Calculated properties

Compound & Symmetry & Method & Remark & Mean electron effective mass [electron masses] \\
\hline
C2CsPdRb & No. 156 & r²SCAN & - & 0.52 \\
BeSe3Te2Zn4 & No. 44 & r2SCAN+SOC & - & 0.15 \\
Br4SSeSr4 & No. 12 & LDA & doubtful & 0.70 \\
BeS2Zn & No. 115 & GGA-PBEsol & - & 0.41 \\
Cd5S3SeTe & No. 160 & r²SCAN & doubtful: the gap is so narrow that the bands may be inverted & 0.11 \\
Ca5Se6Sr & No. 12 & v2-sregTM & doubtful & 0.40 \\
ordered K1.25Li0.75O & No. 215 & rMGGAC & - & 0.50 \\
AlGaLi2Se4 & No. 121 & GGA-PBEsol & - & 0.20 \\
H4La2S & No. 166 & GGA-PBEsol & - & 0.66 \\
CsSeTeY & No. 160 & r2SCAN+D3(BJ)-ATM+SOC & - & 0.47 \\
S2Sc6Se2Te5 & No. 12 & rVV10 & doubtful & 0.60 \\
HfLa2MgO6 & No. 148 & r2SCAN-L & - & 2.84 \\
MgPb2S2Se & No. 139 & GGA-PBEsol & doubtful & 0.24 \\
AgO3P & No. 12 & HSE06 & - & 0.46 \\
Cs2Rb2NaAg3S4 & Fmm2 & r²SCAN & - & 0.26 \\
O8ScV2Y & No. 119 & GGA-PBEsol & - & 1.08 \\
AuBeLiZr & No. 216 & AM05+SOC & - & 1.07 \\
InLiPdTi & No. 216 & r²SCAN & - & 1.67 \\
CaCoH6Li & No. 216 & r²SCAN & - & 0.70 \\
AgO2Rb5Te & No. 123 & GAM & - & 0.45 \\
Br2I4InNa2Sc & No. 2 & AM05 & doubtful & 1.02 \\
AgBr2Cl4Fr2Sb & No. 139 & GGA-PBEsol & - & 0.32 \\
CdMgO6Zn4 & No. 156 & r2SCAN+D3(BJ) & - & 0.23 \\
NbRhSi & No. 216 & LMBJ & - & 0.18 \\
As2Cd2O7 & No. 15 & r²SCAN & - & 0.30 \\
BiCd2O6Sc & No. 146 & MS1 & - & 0.27 \\
AgCs2I6La & No. 164 & optB88-vdW & - & 0.93 \\
ORb2SSeZn2 & No. 8 & LDA & - & 0.22 \\
BiBrMgS2 & No. 12 & LDA & - & 0.37 \\
Al2C2Ca & No. 164 & GGA-PBEsol & - & 0.38 \\
S2SeTeZn4 & No. 6 & r²SCAN & - & 0.17 \\
ordered Al2Se0.5S2.5 & No. 1 & r2SCAN+rVV10 & doubtful & 0.51 \\